{"compound": "PdPt2SbTe", "space_group": "P21/m", "method": "r²SCAN", "remark": "doubtful: the cells may differ in a second way, such as a distortion that only some of them made, so their differences needn't come from the stated change", "density of states N(E) averaged over approximately EF ± 0.2 eV [states/eV per atom]": 0.458}
{"compound": "NaSr3Pd", "space_group": "I4mm", "method": "r²SCAN", "bulk modulus [GPa]": 15}
{"compound": "Ta4W3Ru", "space_group": "Pmmm", "method": "r²SCAN", "lattice parameter a [angstrom]": 3.211, "lattice constant b [angstrom]": 4.546, "c-axis length [angstrom]": 9.087, "mass density [g cm⁻³]": 17.23, "average nearest-neighbor distance [angstrom]": 2.768}
{"compound": "WBO4", "space_group": "I-4", "method": "PBEsol", "reflectance at 589 nm [%]": 7.523, "index of refraction at 589 nm": 1.749, "extinction coefficient k at 589 nm": 0.087, "index of refraction at 193 nm": 1.373, "extinction coefficient k at 193 nm": 1.018}
{"compound": "TlMnF3", "space_group": "Pm-3m", "system": "uniaxially strained by -2% along [001]", "method": "mBJ", "largest on-site spin moment [Bohr magnetons]": 4.599, "experiment": "unstrained TlMnF3 (cubic perovskite, Pm-3m): ordered moment 4.9 μB (for Mn, 4.2 K, neutron diffraction)"}
{"compound": "ZnTe", "space_group": "Pnma", "system": "P = 0.5 GPa", "method": "PBEsol", "reciprocal of the direction-averaged inverse hole effective mass [m₀]": 0.253, "experiment": "ZnTe (zincblende, F-43m) at ambient pressure: hole mass 0.65 m_e"}
{"compound": "TiReS4", "space_group": "P-3m1", "system": "at 3 GPa", "method": "rev-vdW-DF2", "density of states N(E) averaged over approximately EF ± 0.4 eV [states/eV per atom]": 0.638, "DOS spin polarization near EF [%]": 8.19, "largest on-site spin moment [Bohr magnetons]": 0.404}
{"compound": "ZrTiTe4", "space_group": "P2/m", "system": "+1.2% biaxial strain parallel to (100)", "method": "LDA", "calculated E_gap [eV]": 0.00}
{"compound": "C18H8N4Te2", "space_group": "C2/m", "system": "P = 1 GPa", "method": "vdW-DF2", "density of states N(E) averaged over approximately EF ± 0.4 eV [states/eV per atom]": 0.147}
{"compound": "NbMoPt6", "space_group": "P4/mmm", "system": "-0.5% biaxial strain parallel to (001)", "method": "PBEsol", "magnetic moment per atom [μ_B/atom]": 0.33}
{"compound": "Pb3Mg3SSe5", "space_group": "P3m1", "method": "r²SCAN", "average electron effective mass [m₀]": 0.39}
{"compound": "C6H5N3OS", "space_group": "P21", "system": "at 6 GPa", "method": "rVV10", "remark": "without LO-TO splitting", "top zone-centre optical mode [1/cm]": 3150}
{"compound": "PtBiSe", "space_group": "Pmn21", "method": "PET-MAD-S 1.6 (machine-learned potential)", "lowest optical-branch frequency at the BZ center (negative for an imaginary mode) [1/cm]": 53.49}
{"compound": "YAu3Si2", "space_group": "P6/mmm", "method": "AM05", "density of states N(E) averaged over approximately EF ± 0.2 eV [states/eV per atom]": 0.411}
{"compound": "ScRhSnAl4", "space_group": "P4/mmm", "system": "+1% biaxial strain parallel to (100)", "method": "HSE06", "volume [Å³/atom]": 18.1}
{"compound": "Ti2SiCrC4", "space_group": "P3m1", "method": "PBEsol", "lowest optical-branch frequency at the BZ center (negative for an imaginary mode) [1/cm]": 84.97}